AlN(0001), with NH2 on three in four of the top Al atoms and NH3 on the rest, surface N atom (bonded to 2 H and Al, and to Zr of the adsorbate; accepting an H bond from N, donating an H bond to Cl, donating an H bond to N; level with the adsorbate-free surface's top heavy atom; one of 3 alike) beside intact adsorbed ZrCl4, coverage 1.00 per nm² by r²SCAN+rVV10 (remark: the slab has an unscreened polarization field) => bond length N-H 1.02 Å, bond length N-Al 1.88 Å, bond length N-Zr (to the adsorbate) 2.42 Å, hydrogen-bond length from H to its acceptor (accepted from N) 2.39 Å, hydrogen-bond length from H to its acceptor (donated to Cl) 2.50 Å, hydrogen-bond length from H to its acceptor (donated to N) 2.29 Å
β-Si3N4(0001) slab terminated by 6.0 NH2 and 6.0 NH per square nanometer of surface, surface N atom (bonded to 2 H and Si, and to Al of the adsorbate; donating an H bond to N; level with the adsorbate-free surface's top heavy atom; one of 2 alike) beside the adsorbed product of the step N-H* + AlEt3 → N-AlEt2* + C2H6, areal coverage of 0.67 per square nanometer by r²SCAN+rVV10 (remark: the product may have lower forms) => bond length N-H 1.02 Å, bond length N-Si 1.77 Å, bond length N-Al (to the adsorbate) 2.31 Å, hydrogen-bond length from H to its acceptor (donated to N) 2.22 Å
gaseous imidazole, N atom (bonded to H and 2 C), free gas-phase molecule by r²SCAN+rVV10 => bond length N-H 1.01 Å, shortest bond length N-C 1.36 Å, longest bond length N-C 1.37 Å
amino-functionalized (001) facet of monoclinic-phase HfO2, carrying 3.8 NH2 bridges and 3.8 OH bridges per nm², surface N atom (bonded to H and 2 Hf, and to Mo of the adsorbate; level with the adsorbate-free surface's top heavy atom) beside the adsorbed product of the step N-H* + MoO2Cl2 → N-MoO2Cl* + HCl, areal coverage of 0.95 per square nanometer by r²SCAN+rVV10 (remark: the surface is metastable, as it has a lower form; the product may have lower forms) => bond length N-H 1.02 Å, shortest bond length N-Hf 2.16 Å, longest bond length N-Hf 2.31 Å, bond length N-Mo (to the adsorbate) 2.06 Å
α-cristobalite SiO2(101) with 4.9 single silanols per nm², N atom (in C6H19HfN4; bonded to H, N and Hf; accepting an H bond from O) of the adsorbed product of the step O-Hf(NEtMe)3* + N2H4 → O-Hf(NEtMe)2(NHNH2)* + HNEtMe (earlier: Hf(NEtMe)4 binds at O-H and loses NEtMe as HNEtMe), coverage 0.61 per nm² by r²SCAN+rVV10 (remark: the product may have lower forms) => bond length N-H 1.02 Å, bond length N-N 1.44 Å, bond length N-Hf 2.13 Å, hydrogen-bond length from H to its acceptor (accepted from O) 1.94 Å, height above the adsorbate-free surface's top heavy atom 1.2 Å
(2×2)-O_hcp/Ru(0001) at θ_O = 0.25, N atom (bonded to 2 H, and to 2 Ru of the surface) of intact adsorbed NH2, areal coverage of 0.99 per square nanometer by r²SCAN+rVV10 => bond length N-H 1.02 Å, shortest bond length N-Ru (to the surface) 2.07 Å, longest bond length N-Ru (to the surface) 2.14 Å, height above the adsorbate-free surface's top heavy atom 0.5 Å
bare Mo(110), N atom (bonded to H and 2 C, and to Mo of the surface) of intact adsorbed HNMe2, coverage 0.89 per nm² by r²SCAN+rVV10 => bond length N-H 1.02 Å, shortest bond length N-C 1.47 Å, longest bond length N-C 1.48 Å, bond length N-Mo (to the surface) 2.32 Å, height above the adsorbate-free surface's top heavy atom 2.5 Å
bare (110) face of NiAl, N atom (bonded to 2 H and C, and to Al of the surface) of intact adsorbed MeNH2, areal coverage of 1.08 per square nanometer by r²SCAN+rVV10 => bond length N-H 1.02 Å, bond length N-C 1.48 Å, bond length N-Al (to the surface) 2.07 Å, height above the adsorbate-free surface's top heavy atom 2.2 Å